crystal, system, method, remark, result
aqueous cleavage of the Si-H bond of Si(SiH3)(CH3)(OH)-H (a cluster model of silicon with carbon) by OH⁻, "3 additional explicit water molecules, 1 M etchant, associative mechanism", ωB97M-V/SMD//B3LYP-D4, this method missed its lab check, electronic energy of the pre-reaction complex with respect to the separated reactants -66.9 kJ mol⁻¹; electronic energy change from the separated reactants to the first transition state (forming the Si-O bond) -28.1 kJ mol⁻¹; electronic energy of INT (adduct) relative to infinitely separated reactants -44.8 kJ mol⁻¹; electronic energy of the second transition state relative to the separated reactants (Si-H breaks and 2 H transfers) -13.3 kJ/mol; electronic energy of the product complex relative to the isolated reactants -126.1 kJ mol⁻¹
aqueous cleavage of the Si-Ge bond of Si(OSiH3)2(GeH3)-GeH3 (a cluster model of SiGe under its native oxide) by F⁻, "3 additional explicit water molecules, 1 M etchant, associative mechanism", ωB97M-V/SMD//B3LYP-D4, this method missed its lab check, "electronic energy of the pre-reaction complex with respect to the separated reactants -30.9 kJ mol⁻¹; electronic energy change from the separated reactants to the first transition state (forming the Si-F bond) -45.8 kJ mol⁻¹; electronic energy of INT1 (adduct) relative to the isolated reactants -57.4 kJ mol⁻¹; electronic energy of TS2 (Si-Ge bond cleavage) relative to the separated reactants -40.5 kJ mol⁻¹; E_elec rel. to isolated reactants (2nd intermediate, bond broken, new group on centre) -54.9 kJ mol⁻¹; E_el(TS3, Si–O forming) − E_el(separated reactants) -39.4 kJ mol⁻¹"
aqueous-phase Si-H cleavage reaction between HF and the SiH2(SiH3)-H cluster representing silicon, "adduct-free direct pathway, 1 M etchant, 3 added explicit waters", ωB97M-V/SMD//B3LYP-D4, this method missed its lab check, "electronic energy of the pre-reaction complex with respect to the separated reactants -14.0 kJ mol⁻¹; electronic energy of the transition state relative to the separated reactants (Si-F forms, Si-H breaks and 4 H transfers) 45.2 kJ/mol; electronic energy of the product complex relative to the isolated reactants -66.3 kJ mol⁻¹"
the aqueous cleavage of the Si-O bond of Si(OH)F2-OH by HF, "3 further explicit waters, etchant at 1 mol/L, associative path", ωB97M-V/SMD//B3LYP-D4, this method missed its lab check, "electronic energy of the pre-reaction complex with respect to the separated reactants -36.4 kJ mol⁻¹; TS1 electronic energy relative to infinitely separated reactants (Si-F bond forming, H transferring) -21.5 kJ mol⁻¹; electronic energy of INT1 (adduct) relative to the isolated reactants -60.6 kJ mol⁻¹; electronic energy ΔE of the second TS (transfer of H) measured from the separated reactants -44.8 kJ mol⁻¹; electronic energy of the second intermediate (adduct) relative to the isolated reactants -50.9 kJ mol⁻¹; electronic energy of the product complex relative to the isolated reactants -55.7 kJ mol⁻¹"
aqueous-phase scission of the tin–oxygen bond in Sn(OH)3-OSn(OH)3 (a molecular model for SnO2) by the HF2⁻ ion, "no further explicit waters, etchant at 1 mol/L, a path on which the metal first binds the new group", ωB97M-V/SMD//B3LYP-D4, "this method missed its lab check; includes the metal's uptake of water; the metal may hold too few waters; with so few waters the separated reactants lie too high, so the etchant seems too reactive; forms with a further bridge, which can be much lower, were left out", "electronic energy of the pre-reaction complex with respect to the separated reactants -66.1 kJ mol⁻¹; TS1 electronic energy relative to infinitely separated reactants (Sn-F bond forming, H transferring) -57.8 kJ mol⁻¹; electronic energy change from separated reactants to the intermediate in which the metal has gained a ligand other than water and the bond is still intact -108.1 kJ mol⁻¹; electronic energy of TS2 (Sn-O bond cleavage and H transfer) relative to the separated reactants -50.3 kJ mol⁻¹; electronic energy of the product complex relative to the isolated reactants -137.6 kJ mol⁻¹"
aqueous cleavage of the As-O bond of As(OH)2-OAs(OH)2 (a cluster model of the native oxide of a III-V compound of As) by OH⁻, "3 additional explicit water molecules, 1 M etchant, associative mechanism", ωB97M-V/SMD//B3LYP-D4, this method missed its lab check, electronic energy of the pre-reaction complex with respect to the separated reactants -81.1 kJ mol⁻¹; electronic energy change from the separated reactants to the first transition state (forming the As-O bond) -33.6 kJ mol⁻¹; electronic energy of INT (adduct) relative to infinitely separated reactants -26.7 kJ mol⁻¹; electronic energy of TS2 (As-O bond cleavage) relative to the separated reactants -28.0 kJ mol⁻¹; electronic energy of the product complex relative to the isolated reactants -83.4 kJ mol⁻¹
the aqueous cleavage of the Si-Si bond of Si(OH)3-SiH3 (a cluster model of silicon) by H2F3⁻, "3 further explicit waters, etchant at 1 mol/L, associative path", ωB97M-V/SMD//B3LYP-D4, this method missed its lab check, electronic energy of the pre-reaction complex with respect to the separated reactants -58.4 kJ mol⁻¹; electronic energy change from the separated reactants to the first transition state (forming the Si-F bond) -16.2 kJ mol⁻¹; electronic energy of INT (adduct) relative to infinitely separated reactants -37.3 kJ mol⁻¹; electronic energy of the second transition state relative to the separated reactants (Si-Si breaks and 4 H transfers) -7.4 kJ/mol; electronic energy of the product complex relative to the isolated reactants -185.4 kJ mol⁻¹
the aqueous cleavage of the Ge-O bond of GeH2(SiH3)-OH (a cluster model of SiGe) by H3PO4, "3 further explicit waters, etchant at 1 mol/L, associative path", ωB97M-V/SMD//B3LYP-D4, this method missed its lab check, "electronic energy of the pre-reaction complex with respect to the separated reactants -50.1 kJ mol⁻¹; TS1 electronic energy relative to infinitely separated reactants (Ge-O bond forming, H transferring) -10.0 kJ mol⁻¹; electronic energy of INT (adduct) relative to infinitely separated reactants -55.7 kJ mol⁻¹; electronic energy of the product complex relative to the isolated reactants -64.6 kJ mol⁻¹"